DFT results

Ba2F2BrCl (space group P4mm, #99), V_F^×, 24-atom cell by r2SCAN -> net magnetic moment of the simulation cell (spin only) 1 μ_B, largest local spin magnetic moment μ_spin 0.032 μ_B
GaAl5N3As3 (space group P3m1, #156), Al_As^× (next to 1 Al and 3 Ga), 48-atom cell, from the pure elements by PBE+D4 (remark: doubtful: it includes the strain energy of another functional's geometry) -> formation energy 1.36 eV
IrPt3Si4 (space group Pm, #6), Sb_Si (site 4 of 4), 1 in 16 by r2SCAN -> mean density of states in a window of roughly ±0.4 eV centred on EF 0.230 states/eV per atom
PtS (space group P42/mmc) by PET-OMat-S (machine-learned potential) -> Hill-averaged shear modulus GH 34.01 GPa, Hill Young's modulus EH 92.70 GPa, C11 168.5 GPa, C12 39.38 GPa, C13 104.8 GPa, C33 255.9 GPa
LiGe (space group I41/a), (110) surface, 7.0 Å film by PBE -> work function 3.59 eV
SnPtSe4 (space group C2/m, #12), 2D sheet, 1 layer by rev-vdW-DF2 -> avg. NN distance rNN 2.566 Å, thickness excluding van der Waals radii 3.041 Å, unit-cell parameter a 3.783 Å, unit cell dimension b 6.540 Å
Al5BN4P2 (space group P3m1, #156), Al_P^× (3-fold site), 36-atom cell by PBE -> mean density of states in a window of roughly ±0.4 eV centred on EF 0.123 states/eV per atom
NiPb3P4 (space group I-42m), (100) surface, 5.9 Å film by r2SCAN -> mean density of states in a window of roughly ±0.2 eV centred on EF 0.646 states/eV per atom
Mo4S7Se (space group Cm, #8), Cr_Mo (site 1 of 4), 25% Cr by r2SCAN (remark: doubtful) -> calculated max. energy gap near EF 0.356 eV, calculated HOMO-LUMO gap 0.356 eV
TaMo3S8 (space group P-6m2, #187), N_S (site 4 of 4), 12.5% N by r2SCAN+D3(BJ) -> unit-cell parameter a 3.175 Å, cell parameter along the c axis 23.98 Å, ⟨dNN⟩ (dopant site, 3-fold coordination) 2.038 Å, atomic volume change ΔΩ/Ω0 -4.535 %
rhombohedral barium titanate (space group R3m, #160), V_Ba^×, 35-atom cell by PBEsol -> average displacement of first-nearest-neighbor atoms away from the defect site 0.041 Å, maximum host-atom displacement 0.079 Å
scheelite-type lead tungstate (space group I41/a, #88), (001) surface, 9.2 Å film by PBE -> specific surface energy 0.26 J/m²
CrSBr (chromium sulfide bromide) (space group Pmmn, #59), 2D sheet, 2 layers by LDA -> total magnetic moment per atom 1.00 μ_B/atom
As2S2Te (space group I41md, #109) by r2SCAN+D3(BJ) -> atomic volume 27.6 Å^3/atom
Cs2PdPt2Se4 (space group Fmmm, #69), (110) surface, 8.6 Å film by PET-OMat-S (machine-learned potential) -> specific surface energy 0.64 J/m²
Na3H6VO7 (space group R3, #146), v_Na^×, 34-atom cell by PBE (remark: doubtful) -> net magnetic moment of the simulation cell (spin only) 0.999 μ_B
Cd3HgCl5Br3 (space group Cm, #8) by HSE06@PBE -> calculated minimum direct energy gap 3.519 eV
Y3Pd4 (space group R-3), Ag substituting for Pd (site 2 of 3), 1 in 16 by r2SCAN -> unit-cell parameter a 13.25 Å, cell parameter along the c axis 5.737 Å, ⟨dNN⟩ (dopant site, 8-fold coordination) 3.010 Å, atomic volume change ΔΩ/Ω0 0.634 %
HfZr3N4 (space group Pm-3m) by PBEsol -> atomic volume 11.7 Å^3/atom
In2Al3P5 (space group Imm2, #44) by PBEsol -> lowest zone-center optical phonon frequency (negative if imaginary) 63.99 cm-1, mean electronic dielectric constant ε∞ 9.285
Hf3Si3N8 (space group R3), neutral Si vacancy, 28-atom cell, from the pure elements by MACE-MPA-0 (machine-learned potential) -> formation energy 5.90 eV
Fe2As (space group P4/nmm), (001) surface, 5.8 Å film by PBEsol -> work function 4.22 eV
As2Se3 (arsenic triselenide) (space group C2/m, #12) by PBE+D3(BJ) -> average spacing between adjacent layers 6.565 Å
InScAl2O6 (space group P21/c, #14), (001) surface, 7.7 Å film by PBEsol0 -> ionization energy 7.46 eV
Ga4NP3 (space group P-4m2, #115), P_N^×, 32-atom cell, from the pure elements by PBE -> formation energy -0.98 eV
Y2O3 (yttrium oxide) (space group R-3c, #167) by LDA (remark: doubtful: it includes the strain energy of another functional's geometry) -> formation energy -3.86 eV per atom; vs lab value: Y2O3 (C): formation enthalpy -1905.3 kJ/mol, or -3.9494 eV/atom (298 K)
ScInN2, thin (110)-oriented layer, about 9 Å thick ({100} on the underlying cubic axes), with Al for the outermost Sc by PBEsol -> calculated minimum direct energy gap 0.825 eV
alpha-platinum dioxide (space group P-3m1, #164), 2D sheet, 2 layers by SevenNet-0+D3(BJ) (machine-learned potential) -> cleavage energy 0.45 J/m²
orthorhombic chromium vanadate (space group Cmcm, #63) by r2SCAN -> total magnetic moment per atom 0.50 μ_B/atom
HfSi (hafnium monosilicide), thin (100)-oriented layer, about 10 Å thick, with Zr for the outermost Hf by PBE -> work function 2.64 eV
SnPtS2Se2 (space group P2/m, #10), 2D sheet, 2 layers by r2SCAN+rVV10 -> ionization energy 5.90 eV
NiFe (space group P4/nmm), (110) surface, 3.5 Å film by PBE -> work function 4.54 eV